Computed values

With WC, we obtain for a S substitutional on P in rock-salt YP (Fm3̄m, No. 225) (1 out of 16) a density of states within about 0.4 eV of the Fermi energy of 0.128 states/eV per atom.

With DFT (r2SCAN), we obtain for a film, in (001) orientation, of Hf-Ta compound Hf₂Ta₃ (around 9 Å thick, {433} surface in the parent cubic setting, substitutional Sc on the outermost Hf sites) a density of states within about 0.2 eV of the Fermi energy of 1.059 states/eV per atom.

Calculations on orthorhombic BaSr₃Zr₂S₄Te₄ (Amm2, No. 38) with hybrid DFT (HSE06) yield a mean atomic volume of 30.2 A^3/atom.

Calculations on an Au substitutional on Ru in cubic Sc-Hf-Ru-Ni compound ScHfRuNi (F4̄3m, No. 216) (1 out of 8) with hybrid DFT (HSE06) yield a substitution energy E_sub of 0.90 eV.